With r2SCAN+rVV10, we obtain for the reaction O-H* + HfCp2Me2 → O-Hf(C5H5)Me2* + CpH (HfCp2Me2 = bis(cyclopentadienyl)dimethylhafnium) on methylated a-SiO2 slab modeling SiOCH, bearing 2.8 Si-CH3 groups and 1.4 OH groups per nm² (1.45 nm² periodic slab model) (remark: one patch of a glass that a learned potential made; the slab may have a lower form) a Hf-O distance of the bond formed in the reaction, in the product geometry of 1.95 Å.

Calculations on the reaction Hf(MeCp)2Me(OMe) → Hf(MeCp)2(OMe)* + Me* (Hf(MeCp)2Me(OMe) = methoxo(methyl)bis(methylcyclopentadienyl)hafnium) on amorphous Al2O3 surface bearing 7.2 OH groups per nm² (2.22 nm² periodic slab model) with r2SCAN+rVV10 (remark: one patch of a glass that a learned potential made; other bonds change too; the slab has a lower form) yield a Hf-O distance of the bond formed in the reaction, in the product geometry of 2.12 Å and a C-Al distance of the bond formed in the reaction, in the product geometry of 2.00 Å.

Calculations on the reaction O-H* + HfCp2Cl2 → O-Hf(C5H5)2Cl* + HCl (first ligand exchange) on hydroxylated monoclinic HfO2(-111) with 2.3 terminal and 2.3 bridging OH/nm² (1.31 nm² simulation cell) with r2SCAN+rVV10 (remark: the reference surface relaxed to a lower form; the surface rearranged as it relaxed) yield a Hf–O distance for the bond formed in the reaction, in the product of 1.90 Å.

With r2SCAN+rVV10, we obtain for the reaction O-H* + O-Hf(NMe2)3* → (O)2Hf(NMe2)2* + HNMe2 (later ligand exchange; following O-H* + Hf(NMe2)4 → O-Hf(NMe2)3* + HNMe2; the grafted Hf is bonded to two O of the surface) on hydroxylated monoclinic ZrO2(-111) surface with a bridging OH density of 4.5 nm⁻² (1.33 nm² simulation cell) (remark: may be largely strain) a Hf–O distance for the bond formed in the reaction, in the product of 1.97 Å.

Calculations on the reaction O-H* + HfI4 → O-HfI3* + HI on β-Si3N4(0001) with 6.0 OH and 6.0 NH per nm² (1.50 nm² cell) with r2SCAN+rVV10 (remark: the slab has a lower form) yield a Hf-O distance of the bond formed in the reaction, in the product geometry of 1.89 Å.

With r2SCAN+rVV10, we obtain for the reaction O-H* + Hf(OtBu)4 → O-Hf(OtBu)3* + tBuOH (Hf(OtBu)4 = tetrakis(tert-butoxo)hafnium) on amorphous TiO2 surface bearing 4.1 OH groups per nm² (1.46 nm² periodic slab model) (remark: one patch of a glass that a learned potential made; the path is probably at a poor site) a Hf-O distance of the bond formed in the reaction, in the product geometry of 2.23 Å.

Calculations on the reaction O-H* + HfCl4 → O-HfCl3* + HCl on amorphous Ta2O5 surface bearing 4.7 OH groups per nm² (1.27 nm² periodic slab model) with r2SCAN+rVV10 (remark: one patch of a glass that a learned potential made; other bonds change too; the slab has a lower form) yield a Hf-O distance of the bond formed in the reaction, in the product geometry of 1.94 Å.

Calculations on the reaction O-H* + Hf(NEtMe)4 → O-Hf(NEtMe)3* + HNEtMe (first ligand exchange) on hydroxylated hexagonal La2O3(0001) with a surface OH concentration of 10.0 × 10¹⁴ cm⁻² (1.20 nm² simulation cell) with r2SCAN+rVV10 yield a Hf–O distance for the bond formed in the reaction, in the product of 2.19 Å.

With r2SCAN+rVV10, we obtain for the reaction O-H* + HfCpCl3 → O-HfCl3* + CpH (HfCpCl3 = trichloro(cyclopentadienyl)hafnium) on amorphous WO3 slab with a surface OH density of 4.1 per nm², modeling the native oxide on tungsten (1.46 nm² periodic slab model) (remark: one patch of a glass that a learned potential made) a Hf-O distance of the bond formed in the reaction, in the product geometry of 2.20 Å.